oxygen vacancy with incorporated fluorine near the interface between amorphous Al2O3 and the amorphous InGaZnO4 beneath it, 5.1 Å from interface 2 on the amorphous Al2O3 side by HISS (remark: one site in one model; includes a wider rearrangement of the stack; a lower structure may be missing; not checked against measurements) -> binding energy Eb referenced to an isolated F atom, positive for a bound state, for the Fermi level at the valence band maximum of amorphous InGaZnO4 1.35 eV, energy released on binding a free F atom, with the Fermi level at mid-gap of amorphous InGaZnO4 3.13 eV, F binding energy with EF at the conduction band edge of a-InGaZnO4 (free-atom reference, positive = bound) 4.90 eV
carbon on oxygen's site with extra fluorine near the interface of amorphous SiO2 on amorphous InGaZnO4, model 2, 2.0 Å from interface 1 on the amorphous InGaZnO4 side by HSE06 (remark: one site in one model; includes a wider rearrangement of the stack; an unsure charge correction; not checked against measurements) -> F binding energy at fixed charge state q = +3 (free-atom reference, positive = bound) 3.94 eV, binding energy Eb referenced to an isolated F atom, positive for a bound state, for the Fermi level at the valence band maximum of amorphous InGaZnO4 1.06 eV, energy released on binding a free F atom, with the Fermi level at mid-gap of amorphous InGaZnO4 2.37 eV, F binding energy with EF at the conduction band edge of a-InGaZnO4 (free-atom reference, positive = bound) 3.68 eV